Computed values

Within PBEsol+D3, an As(Bi) center in BaAgBi (space group P63/mmc) (substitution level 1/8) is found to have a computed energy gap between occupied and unoccupied states of 0.000 eV.
Within HSE06, a neutral Cl interstitial in CsCdVCl6 (space group P312) (27-atom cell) is found to have a computed energy gap between occupied and unoccupied states of 1.683 eV, a total spin moment ms of the cell of 5 μB and a largest on-site spin moment of 1.813 μB.
A neutral Ge vacancy (site 2 of 2) in Si3CGe2 (space group C2221) (24-atom cell) was studied in DD-RSH-CAM, where its computed energy gap between occupied and unoccupied states equals 0.164 eV.
Within PBEsol, a Mn(Cu) center in Cu2ZnSnS4 (CZTS) (space group I-42m) (x_Mn = 12.5%) (remark: doubtful: the moment doesn't fit the electron count, so bands are partly filled on this k-mesh) is found to have a computed energy gap between occupied and unoccupied states of 0.000 eV.
Within PBEsol, In5Al2As6Sb (space group Cm) (remark: doubtful: it relaxed to a cell whose proportions differ from the given one's by over 8%) is found to have a computed energy gap between occupied and unoccupied states of 0.000 eV.
In3Al3P2Sb4 (space group P1) was studied in WC, where its computed energy gap between occupied and unoccupied states equals 0.000 eV.
Within r2SCAN, a neutral As vacancy (site 3 of 3) in Ga9NAs8 (space group P31m) (36-atom cell) is found to have a computed energy gap between occupied and unoccupied states of 0.000 eV.
Within HISS, a neutral O vacancy (next to 4 Li and 2 Np) in Li4NpO5 (space group I4/m) (30-atom cell) is found to have a computed energy gap between occupied and unoccupied states of 2.346 eV, a total spin moment ms of the cell of 5 μB and a largest on-site spin moment of 1.649 μB.
Zn substituting for Bi (site 3 of 3) in Bi3InS6 (space group Cm) (1 in 9) was studied in HSE06, where its computed energy gap between occupied and unoccupied states equals 0.000 eV.
A Ge(Ga) center (site 3 of 4) in Ga4Al3N5P2 (space group Cm) (substitution level 1/8) was studied in LDA, where its computed energy gap between occupied and unoccupied states equals 0.000 eV.
Within PBEsol, Nb substituting for Ta in CuTa2O6 (space group Imm2) (1 in 8) is found to have a computed energy gap between occupied and unoccupied states of 0.352 eV.
A neutral O vacancy (next to 2 Hf and 1 Sn) in SrSnHf2O6 (space group R3) (30-atom cell) was studied in vdW-DF-cx, where its computed energy gap between occupied and unoccupied states equals 1.061 eV.
Within N12, a Te(S)⁰ center (site 2 of 2) in Hf3S2Se3Te (space group Cm) (27 atoms/cell) is found to have a computed energy gap between occupied and unoccupied states of 0.020 eV.
An As(Cu) center in Cu2HgSnS4 (space group I-42m) (substitution level 1/8) was studied in optB88-vdW, where its computed energy gap between occupied and unoccupied states equals 0.171 eV.
Within PBEsol, a Sn(Sb) center (site 2 of 4) in CdGa4Sb4Se (space group Cm) (substitution level 1/12) is found to have a computed energy gap between occupied and unoccupied states of 0.000 eV.
A Bi(Se) center (next to 3 Cd and 1 Zn) in Cd3Zn5S5Se3 (space group Pm) (substitution level 1/6) was studied in DD-RSH-CAM, where its computed energy gap between occupied and unoccupied states equals 0.000 eV.